a collision-limit estimate on ωB97M-V//PBE0-D3(BJ) predicts that the gas-phase reaction Ge(nPr)4 → Ge(nPr)3 + nPr (remark: not checked against measurements) has an upper limit of log10 k∞ (k∞ in s⁻¹) at 200 °C of -14.3, an upper limit of log10 k∞ (k∞ in s⁻¹) at 300 °C of -8.0 and an upper limit of log10 k∞ (k∞ in s⁻¹) at 400 °C of -3.6.
a collision-limit estimate on ωB97M(2)//PBE0-D3(BJ) gives the gas-phase reaction Cu(iPr-fmd) → Cu + iPr-fmd (iPr-fmd: N,N'-diisopropylformamidinato) (remark: not checked against measurements) an upper limit of log10 k∞ (k∞ in s⁻¹) at 200 °C of -13.8, an upper limit of log10 k∞ (k∞ in s⁻¹) at 300 °C of -8.4 and an upper limit of log10 k∞ (k∞ in s⁻¹) at 400 °C of -4.6.
a collision-limit estimate on r2SCAN-D4//PBE0-D3(BJ) predicts that the gas-phase reaction BiH2(iPr) → BiH2 + iPr (remark: not checked against measurements) has an upper limit of log10 k∞ (k∞ in s⁻¹) at 200 °C of 1.7, an upper limit of log10 k∞ (k∞ in s⁻¹) at 300 °C of 4.6 and an upper limit of log10 k∞ (k∞ in s⁻¹) at 400 °C of 6.7.
a collision-limit estimate on ωB97M(2)//PBE0-D3(BJ) predicts that the gas-phase reaction Fe(CO)4(thf) → Fe(CO)3(thf) + CO (thf: tetrahydrofuran) (remark: not checked against measurements; far from the other functionals; a ground state's spin is unsure) has an upper limit of log10 k∞ (k∞ in s⁻¹) at 200 °C of -2.4, an upper limit of log10 k∞ (k∞ in s⁻¹) at 300 °C of 1.5 and an upper limit of log10 k∞ (k∞ in s⁻¹) at 400 °C of 4.1.